Simulation summary

When interstitial Ru in tetragonal barium metatitanate (P4mm, #99) is calculated with r²SCAN with HSE06 band edges (remark: the perfect host is probably unstable at 0 K; a further charge may be stable; a lower state may be missing), the most positive thermodynamically stable charge state is 4 e and the lowest stable charge state is 0.00 e.

When Br on O's site in monoclinic HfO2 (P21/c) (on the 4e site with 3 Hf + 1 O neighbours at a mean 2.19 Å) is calculated with DD-RSH-CAM (remark: a lower state may be missing; a further charge may be stable; this method missed its lab check), the most positive thermodynamically stable charge state is 1 e and the lowest stable charge state is -1 e.